First-principles data

Sc2TaN3 [Pnma] by r²SCAN => Wulff shape elongation 1, flatness of the equilibrium crystal habit 1.093, weighted surface energy of the Wulff shape 1.49 J/m^2, 5 nm particle formation energy -1.740 eV atom⁻¹, equilibrium crystal shape (ECS) sphericity Ψ 0.81